First-principles data

tetragonal SrMoO₄ (strontium molybdate) (space group I4₁/amd)
functional: r2SCAN meta-GGA
shear modulus: 23 GPa
elastic modulus: 61 GPa
expt.: SrMoO4 (I41/a): shear modulus 33 GPa, Young's modulus 87 GPa